Calculated properties

DFT-LDA gives FePTe4 (C2/m) a mean density of states in a window of roughly ±0.2 eV centred on E_F of 0.654 states/eV per atom.